Computed values

[PBEsol+SOC] TiGa7 (#225): average volume per atom = 16.4 Å^3/atom
[r2SCAN meta-GGA] TaAgCu (#129), -1% uniaxial strain along [100]: average volume per atom = 15.7 Å^3/atom
[rVV10] InBiSe2 (#160): average volume per atom = 30.6 Å^3/atom
[HSE06 hybrid DFT] PdCoIn4 (P4/mmm): average volume per atom = 20.6 Å^3/atom